Crystal  Symmetry  Functional  Remark  Electron effective mass m* [m0]
scheelite LuNbO₄  I4₁/a, No. 88  PBEsol  doubtful  2.11
ScInGaN₃  P3m1, No. 156  r2SCAN  -  0.41
Pb₂Sb₂O₄IBr  Pm, No. 6  r2SCAN+rVV10  -  0.85
CaMg₂P₂  P3̄m1, No. 164  r2SCAN  -  0.41
In2AlP2As  I-4m2  r2SCAN  -  0.11
Rb₂ZnH₄  I4/mmm, No. 139  TASK  -  0.44
Ba₂ZrPdO₆  Fm3̄m, No. 225  PBEsol  doubtful  0.38
LaPO₃  R3m, No. 160  AM05  doubtful  2.41
TaNbO₂Br₄I₂  Cm, No. 8  PBEsol  doubtful  3.99
AuGaSnS₄  I4̄, No. 82  PBEsol  -  0.14
Al₅N₂P₂As  Imm2, No. 44  EV93  -  0.43
Ca₃MoO₆  R3̄, No. 148  LDA  -  1.55
Mg₂Pb₃S₃Se₂  R3̄m, No. 166  TM  -  0.29
K₃NbO₄  I4/mmm, No. 139  PBEsol  doubtful  0.40
HgIn₄P₄Se  R3m, No. 160  GAM  -  0.05
SrSn₅Te₆  C2/m, No. 12  PBEsol  -  0.11
Zn5Se2Te3  I-4m2  PBEsol+D3(BJ)  -  0.09
Ba2PbSrO4  P4/mmm  TM  -  0.58
NaLaTe2  P-3m1  MGGAC  -  0.84
CuAlO₂  Pna2₁, No. 33  PBEsol  -  0.64
Ca3SnTe4  Pm-3m  PBEsol  -  0.09
Na₂InGaTe₄  I4̄, No. 82  r2SCAN  -  0.24
Ba5Sb2OTe  P4/mmm  PBEsol  -  0.19
Cu₂Al₂SSe₃  C2, No. 5  r2SCAN  -  0.18